[CCSD(T)//ωB97X-D3(BJ)] dissociative electron attachment to gas-phase BCl₂(OH) giving BCl(OH)⁻ (a weakly bound complex of fragments) + Cl (remark: not checked against measurements): 0 K thermochemical threshold energy = 3.08 eV
[ωB97M-V/SMD//B3LYP-D4 with 12 explicit outer waters and a learned potential's vibrations] aqueous conversion of [MoO2(C3H5O3)(OH)(H2O)] (octahedral, singlet, ligand bound by 1 alcohol O and 1 carboxyl O, protonated at carboxyl O) to [MoO2(C3H5O3)(OH)] (trigonal bipyramidal, singlet, ligand bound by 1 alcohol O and 1 carboxyl O, protonated at carboxyl O), balanced by liquid water; ligand, in any protonation state: L-lactate (remark: not checked against measurements; unsure by about 10 kJ/mol): Gibbs energy change under standard-state conditions at 25 °C = 26.0 kJ/mol
[PBEsol ΔSCF on r2SCAN+rVV10 geometries] Ru(0001), with a quarter layer of O in hcp hollows (2×2), N atom (bonded to H and 2 Si) of intact adsorbed SiMe3(NHSiMe3), coverage 0.99 per nm² (remark: its lab check passed, but had no case like this): N 1s binding energy (referenced to the Fermi level, calibrated to one measured line) = 397.54 eV
[scalar-relativistic ωB97M-V] isolated system of one neutral rhodium atom and one neutral barium atom, lowest state found, referenced to the free atoms (remark: not checked against measurements): E_int at R = 0.35 Å = 9191.9 eV, E_int at R = 0.4 Å = 6373.1 eV, E_int at R = 0.45 Å = 4605.3 eV, E_int at R = 0.5 Å = 3407.6 eV, E_int at R = 0.6 Å = 1919.8 eV, E_int at R = 0.7 Å = 1110.4 eV
[binary-encounter-Bethe (BEB) theory on Hartree-Fock orbitals with an ωB97M-V threshold] gaseous YOCl, name: chlorooxoyttrium (remark: not checked against measurements; Hartree-Fock's electronic state may differ from DFT's): maximum of the total ionization cross section σ_ion(E) for electron collisions = 9.81 Å², electron impact energy at maximum σ_ion = 72 eV
[RPBE] Cl-for-Rh substitution at the Σ5 (310)[001] symmetric tilt grain boundary in RhAl of CsCl type, A = 0.84 nm² per solute (remark: not checked against measurements): Δ(2γ_int) per solute atom in the Rice-Wang model, solute at its most stable site on either fracture surface (negative = embrittling) = -4.00 eV
[ωB97M-V//ωB97X-D3(BJ)] the gas-phase dissociative electron attachment e⁻ + thd → (CH3)3CC(O)CHCO + tBu⁻, parent molecule: the neutral radical of the 2,2,6,6-tetramethyl-3,5-heptanedionato ligand (remark: not checked against measurements): 0 K thermochemical threshold energy = 1.01 eV
[transition-state theory on r2SCAN+rVV10] clean Si(001)-2×1 with rebonded SB steps, reaction SiH3CH3(g) → SiH2CH3* + H* (dissociative adsorption) at the two atoms of the upper terrace's last dimer (bare Si and bare Si), 4.73 nm² cell (remark: this method missed its lab check on barriers; the steps were kept buckled, though a level form with spins is lower in some methods): decadic logarithm of the rate per available site in 1/s, from the gas phase over the barrier, at 1 Torr and 400 °C = 2.9, decadic logarithm of the rate per available site in 1/s, from the gas phase over the barrier, at 1 Torr and 600 °C = 2.7, decadic logarithm of the rate per available site in 1/s, from the gas phase over the barrier, at 1 Torr and 800 °C = 2.6, decadic logarithm of the rate per available site in 1/s, from the gas phase over the barrier, at 1 Torr and 1000 °C = 2.6